Simulation summary

Nb2N [P-31m, trigonal], migration of the Cr interstitial by optB86b-vdW on r²SCAN geometries (remark: not checked against measurements) -> barrier to migration parallel to the (001) plane 0.77 eV, activation energy for migration in three dimensions 1.02 eV, dissolution energy of Cr at the rate-limiting saddle point (reference: bulk chromium) 5.91 eV, energy cost of the true interstitial over the most stable form, where it replaces a host atom on its site 0.06 eV, Em for the direct interstitial mechanism, solute never residing on a host site 0.71 eV
zinc blende InP, Va_P-mediated S_P diffusion, path: the lowest for long-range travel, charge +2 by DFT (r2SCAN) (remark: the pair may not be bound) -> activation barrier for hopping 2.29 eV
cubic AlAs, migration of the Ge interstitial, path: the lowest for long-range travel, charge +2 by DFT (PBEsol) (remark: not checked against measurements) -> activation barrier for hopping 1.55 eV, volume of migration, defined as +∂Em/∂p 7.1 Å³, dE_m/dε for in-plane biaxial strain, (001) plane (ε > 0 in tension) -32 meV/%, smallest signed change in migration barrier per unit tensile strain over all orientations, uniaxial stress along [110] -49 meV/%, upper limit over orientations of the slope of hopping barrier versus tensile strain, uniaxial loading along [110] 18 meV/%
MoSi2 [I4/mmm, tetragonal], migration of the Mg interstitial by optB86b-vdW on r²SCAN geometries (remark: not checked against measurements) -> barrier to migration parallel to the (001) plane 1.83 eV, upper bound on the barrier to 3D long-range migration, Em 3.51 eV
W2C [P-31m], Sb migration by the vacancy mechanism, on W's site, paired with a vacancy of W by DFT (r2SCAN) (remark: not checked against measurements; activation energies built on it missed their lab check) -> barrier to migration parallel to the (001) plane 3.81 eV, upper bound on the barrier to 3D long-range migration, Em 4.04 eV, peak energy of the highest impurity–vacancy exchange step, measured from the most strongly bound impurity–vacancy pair 3.81 eV
Ti2AlN [P6_3/mmc, hexagonal], In diffusion by exchange with a vacancy, substitutional on the Al site, paired with V_Al by RPBE on r²SCAN geometries (remark: not checked against measurements; activation energies built on it missed their lab check) -> barrier to migration parallel to the (001) plane 0.70 eV, peak energy of the highest impurity–vacancy exchange step, measured from the most strongly bound impurity–vacancy pair 0.60 eV
Hf [P6_3/mmc, hexagonal], Fe diffusion by exchange with a vacancy, substitutional on the Hf site, paired with V_Hf by RPBE on r²SCAN geometries (remark: not checked against measurements) -> barrier to migration parallel to the (001) plane 0.66 eV, upper bound on the barrier to 3D long-range migration, Em 0.66 eV, peak energy of the highest impurity–vacancy exchange step, measured from the most strongly bound impurity–vacancy pair 0.67 eV, solute–vacancy binding energy (positive = attractive) 0.05 eV
Ti2CN [I4_1/amd, tetragonal], migration of the Pd interstitial, atomically ordered alloy by RPBE on r²SCAN geometries (remark: not checked against measurements) -> migration energy along [100] 1.88 eV, activation energy for migration in three dimensions 2.14 eV, dissolution energy of Pd at the rate-limiting saddle point (reference: bulk palladium) 9.43 eV, energy cost of the true interstitial over the most stable form, where it replaces a host atom on its site 1.26 eV, Em for the direct interstitial mechanism, solute never residing on a host site 0.62 eV
diffusion of the interstitial O along the coincidence interface of tetragonal WSi2(110) with Ta-terminated WC-type TaN(0001), surface cell ratio 4:9, misorientation 0.2°, ε1 = 3.1% and ε2 = 2.3% in TaN by DFT (PBEsol) (remark: the same calculation in r2SCAN missed its lab check; an idealized interface) -> migration energy along [-111] 2.44 eV, Em (in-plane, ⊥ [-111]) 2.44 eV, lowest-direction migration energy relative to bulk 1.48 eV, migration barrier in the easiest direction minus the bulk's, plus the segregation energy -2.59 eV
HfC [Fm-3m, cubic], Pt diffusion by exchange with a vacancy, substitutional on the Hf site, paired with V_Hf by DFT (r2SCAN) (remark: not checked against measurements; an upper bound; activation energies built on it missed their lab check) -> activation energy for migration in three dimensions 5.84 eV, peak energy of the highest impurity–vacancy exchange step, measured from the most strongly bound impurity–vacancy pair 3.97 eV
Ni2Al3 [P-3m1, trigonal], In diffusion by exchange with a vacancy, In substituting for Ni together with an Ni vacancy as the initial state, whose lowest-energy solute-vacancy complex places In on an Al site by RPBE on r²SCAN geometries (remark: not checked against measurements; an upper bound; activation energies built on it missed their lab check) -> barrier to migration parallel to the (001) plane 2.30 eV, upper bound on the barrier to 3D long-range migration, Em 2.66 eV, peak energy of the highest impurity–vacancy exchange step, measured from the most strongly bound impurity–vacancy pair 1.65 eV
zinc blende ZnS [F-43m, cubic], migration of the Mg interstitial, path: the lowest for long-range travel, charge +2 by DFT (PBEsol) (remark: not checked against measurements) -> activation barrier for hopping 0.84 eV